At the r²SCAN level, a HgCu₁₈Sr₁₇P₁₈(022̄1) slab (P3̄m1) shows a specific surface energy of 0.9 J/m^2.

At the evGW0 from r2SCAN level, NbTlOBr₄ (C2) shows an evGW0 direct band gap of 3.06 eV.

At the derived from HSE06, and from the study of self-trapping (r2SCAN+rVV10, with the carrier's self-interaction removed), with any spin-orbit correction level, PN₅S₃F₂ (R3m) shows a calculated separation of the self-trapped hole level from the CBM (any SOC correction included in the gap) of 2.57 eV.

According to RPBE, a Sc₅Ge₂Te₂(100) slab (Cmce) has an E_ad of O using RPBE of -2.55 eV.

At the r²SCAN level, a GeNbSe(001) slab (P4/nmm) shows a specific surface energy of 0.1 J/m^2.

According to r²SCAN, trigonal yttrium oxyfluoride has a G of 70 GPa and a Young's modulus of elasticity of 180 GPa.

According to r2SCAN+rVV10, Ge₂SiSe₆ (I4̄2d) has a bulk modulus K of 24 GPa.

At the r2SCAN+rVV10 level, CdBiS₂Cl (Pnma) shows a net magnetization of 0.0 μB/atom.

According to r2SCAN+rVV10, a CuAu-I Ga₀.₅Al₀.₅As(100) slab has an ionisation potential from a semi-local functional of 5.38 eV and an electron affinity at the semilocal level of 3.90 eV.

According to r²SCAN, NbZr₅C₆ (C2/m) has a net magnetization of 0.0 μB/atom.

At the r²SCAN level, TiMoAs2 (Pmc21) shows a bulk modulus K of 143 GPa.

At the r²SCAN level, a neutral Al vacancy defect in Al₁₇O₂₁N₃ (P1) (Al-rich growth conditions) shows a formation energy E_f of 8.6 eV.

According to LDA, ZnAg₃Ca₄ (Pmm2) (compare: elements) has a calculated Kohn–Sham gap in the local-density approximation (LDA) of 0.00 eV.

At the r²SCAN level, AgYTe₂ (P4̄2₁m) shows a V/N of 30 A^3/atom.

According to r²SCAN, a Cu₄LaSi₂(041) slab (Cmmm) has an E_ad of N using r²SCAN of -0.97 eV.

According to r²SCAN, Fe₃ZrGe₂ (P6₃/mmc) has an E_form of the lowest-energy stoichiometric antisite pair of 1.88 eV.